DFT results

At the GGA-PBE level, cubic calcium hydride (Fm-3m) (remark: doubtful: it includes the strain energy of another functional's geometry) shows a total energy with respect to the Pnma structure of 23.13 meV atom⁻¹.
At the MACE-MPA-0+D3(BJ) (machine-learned potential) level, trigonal barium iodide (P-3m1) shows a total energy with respect to the Pnma structure of 98.77 meV atom⁻¹.
At the r²SCAN level, B20 NiSi (P213) (remark: doubtful: it includes the strain energy of another functional's geometry) shows a total energy with respect to the Pnma structure of 99.73 meV atom⁻¹.
At the GGA-PBE level, ZrSi (Cmmm) (remark: doubtful: it includes the strain energy of another functional's geometry) shows a total energy with respect to the Pnma structure of 383.5 meV atom⁻¹.
According to SevenNet-l3i5 (machine-learned potential), Mg2SiO4 (Fd-3m) has a total energy with respect to the Pnma structure of 70.07 meV atom⁻¹.
According to SevenNet-l3i5 (machine-learned potential), Al2SiO5 (Cmcm) has a total energy with respect to the Pnma structure of 103.6 meV atom⁻¹.
At the SCAN level, rock-salt germanium monoselenide (Fm-3m) (remark: doubtful: it includes the strain energy of another functional's geometry) shows a total energy with respect to the Pnma structure of 1.19 meV atom⁻¹.
According to LDA, AgTe (P63mc) (remark: doubtful: it includes the strain energy of another functional's geometry) has a total energy with respect to the Pnma structure of 90.97 meV atom⁻¹.
At the PET-MAD-S 1.6 (machine-learned potential) level, rock-salt SnSe (Fm-3m) (remark: doubtful: it includes the strain energy of another functional's geometry) shows a total energy with respect to the Pnma structure of 28.17 meV atom⁻¹.
According to optB88-vdW, hexagonal iridium(IV) sulfide (P6_3/mmc) (remark: doubtful: it includes the strain energy of another functional's geometry) has a total energy with respect to the Pnma structure of 517.1 meV atom⁻¹.
At the GGA-PBE level, rock-salt germanium monosulfide (remark: doubtful: it includes the strain energy of another functional's geometry) shows a total energy with respect to the Pnma structure of 25.28 meV atom⁻¹.
According to r2SCAN+rVV10, ferroelectric LiTaO3 (R3c) (remark: doubtful: it includes the strain energy of another functional's geometry) has a total energy with respect to the Pnma structure of -115.5 meV atom⁻¹.
According to PET-OMat-S (machine-learned potential), cubic platinum silicide (F-43m) has a total energy with respect to the Pnma structure of 248.7 meV atom⁻¹.
According to LDA, cubic CaCo2O4 (Fd-3m) (remark: doubtful: it includes the strain energy of another functional's geometry) has a total energy with respect to the Pnma structure of 105.9 meV atom⁻¹.
According to r²SCAN, zinc-blende mercury oxide (remark: doubtful: it includes the strain energy of another functional's geometry) has a total energy with respect to the Pnma structure of 198.0 meV atom⁻¹.
According to GGA-PBE, GeF2 (P212121) (remark: doubtful: it includes the strain energy of another functional's geometry) has a total energy with respect to the Pnma structure of -11.59 meV atom⁻¹.
According to r²SCAN, orthorhombic sodium antimonate (Cmcm) has a total energy with respect to the Pnma structure of 12.47 meV atom⁻¹.
At the PBE+D3(BJ) level, BiF3 (Fm-3m) (started as Fm-3m) shows a total energy with respect to the Pnma structure of 233.6 meV atom⁻¹.
At the GGA-PBEsol level, cubic titanium monosilicide (F-43m) (remark: doubtful: it includes the strain energy of another functional's geometry) shows a total energy with respect to the Pnma structure of 1527 meV atom⁻¹.
According to SevenNet-0 (machine-learned potential), rutile titania (P4_2/mnm) has a total energy with respect to the Pnma structure of 20.99 meV atom⁻¹.
At the r²SCAN level, EuH2 (P42/mnm) (remark: doubtful: it includes the strain energy of another functional's geometry) shows a total energy with respect to the Pnma structure of 211.8 meV atom⁻¹.
At the PET-MAD-S 1.6+D3(BJ) (machine-learned potential) level, CaF2 (P42/mnm) shows a total energy with respect to the Pnma structure of 73.12 meV atom⁻¹.
According to PET-MAD-S 1.6+D3(BJ) (machine-learned potential), rhombohedral potassium nitrate (R32) has a total energy with respect to the Pnma structure of 33.93 meV atom⁻¹.
According to revPBE, cubic nickel germanide (F-43m) (remark: doubtful: it includes the strain energy of another functional's geometry) has a total energy with respect to the Pnma structure of 560.3 meV atom⁻¹.
According to MACE-MPA-0 (machine-learned potential), hexagonal chromium monophosphide (P6_3/mmc) has a total energy with respect to the Pnma structure of 446.7 meV atom⁻¹.
At the GGA-PBE level, corundum-type Ti2O3 (R-3c) shows a total energy with respect to the Pnma structure of -25.96 meV atom⁻¹.
According to LDA, monoclinic barium carbonate (C2/m) has a total energy with respect to the Pnma structure of 35.13 meV atom⁻¹.
According to PBEsol+D3, cubic sodium magnesium fluoride has a total energy with respect to the Pnma structure of 43.44 meV atom⁻¹.
According to GGA-PBEsol, tetragonal strontium hafnate (I4/mcm) has a total energy with respect to the Pnma structure of 6.20 meV atom⁻¹.
According to MACE-MPA-0 (machine-learned potential), PtGe (P63/mmc) has a total energy with respect to the Pnma structure of 30.84 meV atom⁻¹.
According to LDA, cubic cesium lead tribromide (remark: doubtful: it includes the strain energy of another functional's geometry) has a total energy with respect to the Pnma structure of 52.76 meV atom⁻¹.
According to GGA-PBEsol, α-C2S (P-3m1) has a total energy with respect to the Pnma structure of 136.1 meV atom⁻¹.